{"compound": "P_Si substitutional defect at the (111) twin boundary in MnP-type NiSi", "system": "substituting for Si 1.1 Å from the boundary plane, one solute atom per 1.14 nm²", "method": "r²SCAN", "remark": "not checked against measurements", "bulk-to-segregation-site energy difference for the solute, substitutional in bulk NiSi as reference (negative = exothermic segregation) [eV]": -0.41}
{"compound": "B substituting for Si at the coincidence interface of Pnma NiSi(010) with two sheets of graphene", "system": "substituting for Si 3.6 Å from the interface plane, one solute atom per 1.13 nm², matched at 4:21 surface cells, rotated by 12.6°, graphene strained by 2.4% and 1%", "method": "r2SCAN+rVV10", "remark": "not checked against measurements; an idealized interface, with no sites tried inside the graphene", "bulk-to-segregation-site energy difference for the solute, substitutional in bulk NiSi as reference (negative = exothermic segregation) [eV]": -0.78}